DFT-LDA run on In8Se7S (Cm) (remark: doubtful: it includes the strain energy of another functional's geometry) finished: E_f = -0.48 eV/atom
DFT (PBEsol) run on RuRhNiAl3 (P4mm) finished: E_f = -0.83 eV/atom
MACE-MPA-0 (machine-learned potential) run on cubic SrTiO3 finished: E_f = -3.30 eV/atom; vs experiment: formation enthalpy = -398.9 kcal/mol
DFT (PBEsol) run on AuLi3 (Fm-3m, #225) (remark: doubtful: it includes the strain energy of another functional's geometry) finished: E_f = -0.36 eV/atom
SevenNet-l3i5 (machine-learned potential) run on monoclinic NiP2 finished: E_f = -0.39 eV/atom; vs experiment: formation enthalpy = -30.9 kcal/mol (298 K)
DFT (PBEsol) run on ordered Ge0.75Sn0.25 (P3m1, #156) finished: E_f = 0.07 eV/atom
rVV10 run on PbSiBi2 (R3m, #160) finished: E_f = 0.34 eV/atom
r2SCAN meta-GGA run on Ge4HfSnO8 (P2/m) (remark: doubtful: it includes the strain energy of another functional's geometry) finished: E_f = -1.86 eV/atom
TPSS run on CuAgGa2Se4 (I-4) (remark: doubtful: it includes the strain energy of another functional's geometry) finished: E_f = -0.42 eV/atom
DFT-LDA run on Ba2FeNbO6 (P4/mmm, #123) (remark: doubtful: it includes the strain energy of another functional's geometry) finished: E_f = -2.84 eV/atom
DFT (PBEsol) run on Sr2BiTaO6 (P4/mmm) finished: E_f = -2.35 eV/atom
DFT (PBE) run on ordered SnS0.5Se0.5Te (C2/m, #12) finished: E_f = -0.20 eV/atom
DFT (PBEsol) run on ordered MgZr0.5Ti0.5O3 (P4/mmm, #123) finished: E_f = -2.59 eV/atom
PW91 run on CaPb2AsBi (P3m1, #156) (remark: doubtful: it includes the strain energy of another functional's geometry) finished: E_f = -0.27 eV/atom
rSCAN run on Sn3STe2 (I4/mmm, #139) finished: E_f = -0.26 eV/atom
SCAN run on WSO6 (P4/mmm, #123) (remark: doubtful: it includes the strain energy of another functional's geometry) finished: E_f = -0.98 eV/atom
DFT (PBEsol) run on MoWO5 (I4mm, #107) (remark: doubtful: it includes the strain energy of another functional's geometry) finished: E_f = -1.88 eV/atom
DFT-LDA run on In2AlAs3 (I-4m2, #119) (remark: doubtful: it includes the strain energy of another functional's geometry) finished: E_f = -0.28 eV/atom
r2SCAN+D3(BJ) run on Zn2BiBr (R3m) (remark: doubtful: it includes the strain energy of another functional's geometry) finished: E_f = -0.19 eV/atom
vdW-DF-C09 run on Ca2BiNbO6 (P4/mmm, #123) (remark: doubtful: it includes the strain energy of another functional's geometry) finished: E_f = -2.33 eV/atom
r2SCAN meta-GGA run on Pt3PdSi4 (Pm, #6) finished: E_f = -0.65 eV/atom
r2SCAN meta-GGA run on TlAlPAs (Pmm2, #25) finished: E_f = -0.28 eV/atom
PET-OMat-S (machine-learned potential) run on In2GaP2As (P3m1, #156) finished: E_f = -0.27 eV/atom
WC run on W2CoNi (P4/mmm, #123) (remark: not the ground state; doubtful: it includes the strain energy of another functional's geometry) finished: E_f = 0.22 eV/atom
PET-OMAD-S (machine-learned potential) run on CSi7 (R3m) finished: E_f = 0.20 eV/atom
MACE-MPA-0 (machine-learned potential) run on ordered Ge0.5Si0.5O2 (P63mc, #186) finished: E_f = -2.32 eV/atom
PBE+U run on Na2VO3 (Pnma) finished: E_f = -2.27 eV/atom
DFT (PBEsol) run on HgGeO3 (R32, #155) (remark: doubtful: it includes the strain energy of another functional's geometry) finished: E_f = -1.05 eV/atom
DFT (PBE) run on Mg4FeIn (Cmcm, #63) finished: E_f = 0.14 eV/atom
optB86b-vdW run on TlInV2O6 (R-3, #148), R-3-type order, 100% pairs of dissimilar atoms (remark: doubtful: it includes the strain energy of another functional's geometry) finished: E_f = -1.67 eV/atom
DFT (PBEsol) run on BaNa2S2 (P-3m1) finished: E_f = -1.50 eV/atom
PW91 run on ordered Sc0.5In0.5N (Pmmn, #59) (remark: doubtful: it includes the strain energy of another functional's geometry) finished: E_f = -1.04 eV/atom